DFT results

clean TiN(100) vs. a-SiO2 with 4.1 OH/nm², initial uptake of (1-ethyl-1,4-cyclohexadiene)(ethylbenzene)ruthenium after the inhibitor ethanol (100 Pa; a full layer wherever it stays), precursor at 10 Pa; transition-state theory on optB88-vdW//r2SCAN+rVV10 (no better than guessing on published processes) (remark: r2SCAN+rVV10 missed its lab check on sticking probabilities; first steps on ideal surfaces, not a film's selectivity; one patch of a glass that a learned potential made; the reference surface relaxed to a lower form; the slab has a lower form; this approach missed its lab check on selectivity; uptake on SiO2 is rough; uptake on TiN(100) may be too low); log₁₀ of the uptake-rate ratio of TiN(100) to SiO2 at 150 °C -66.4